- trigonal SrCoGaO6 (P-31c, trigonal): DFT (r2SCAN) density 4.435 g/cm³, mean distance to the nearest neighbour 1.910 Å, lattice constant a 5.018 Å, lattice constant c 10.72 Å